Within r2SCAN+rVV10, Mg3SiTe [P63mc] is found to have an energy of formation of -0.49 eV per atom. AlGa3Li4N8Sr4 [Pm] was studied in r²SCAN, where its energy of formation equals -0.85 eV per atom. Pd17Sr6Y [R3m] was studied in r²SCAN, where its energy of formation equals -0.63 eV per atom. Within vdW-DF-cx, MgN2Ti [I4_1/amd] is found to have an energy of formation of -1.48 eV per atom. Within r2SCAN+rVV10, AgCd12GdHg2S16 [I-42m] is found to have an energy of formation of -0.76 eV per atom. BaBe4N4Sr [I4/mcm] was studied in r2SCAN+rVV10, where its energy of formation equals -1.22 eV per atom. Within r²SCAN, C10CuHf4Ta8 [P2/m] is found to have an energy of formation of -0.73 eV per atom. Within r2SCAN+rVV10, BaP10Si7 [P1] is found to have an energy of formation of -0.38 eV per atom.